DFT results

| formula | symmetry | system | functional | result |
|---|---|---|---|---|
| Ti4PtLi | P4/mmm | -2.4% biaxial strain in the (110) plane | HSE06 | electronic density of states near the Fermi level (within about 0.2 eV) 0.397 states/eV per atom |
| Y3Ru2Ni | P4/mmm | (110) in-plane biaxial strain of +2% | LDA | electronic density of states near the Fermi level (within about 0.2 eV) 0.436 states/eV per atom; E_strained − E_unstrained 7.887 meV/atom; ⟨σ∥⟩ (tension positive) 3.351 GPa |
| TiNiAg | I4mm | - | HSE12s | electronic density of states near the Fermi level (within about 0.2 eV) 0.280 states/eV per atom; mean carrier speed at the Fermi energy 5.540 10⁵ m/s |
| Mo2AsP | Imm2 | - | HISS | electronic density of states near the Fermi level (within about 0.2 eV) 0.413 states/eV per atom; mean carrier speed at the Fermi energy 5.180 10⁵ m/s |
| NbTiAl | Imma | - | r2SCAN+rVV10 | electronic density of states near the Fermi level (within about 0.2 eV) 0.884 states/eV per atom |
| BaAu2Sn | R-3m | - | r2SCAN | electronic density of states near the Fermi level (within about 0.2 eV) 0.386 states/eV per atom; mean carrier speed at the Fermi energy 8.046 10⁵ m/s; direction-averaged ωp 5.247 eV; free-carrier plasma energy in the ab plane 6.326 eV; ρ × λ (directional average) 17.14 10⁻¹⁶ Ω m²; basal-plane ρλ 11.94 10⁻¹⁶ Ω m² |
| Ca2Ni3P4 | P-4m2 | - | OFR2 | electronic density of states near the Fermi level (within about 0.2 eV) 0.465 states/eV per atom |
| TaMoAsP | Imm2 | - | HISS | electronic density of states near the Fermi level (within about 0.2 eV) 0.269 states/eV per atom; mean carrier speed at the Fermi energy 6.256 10⁵ m/s |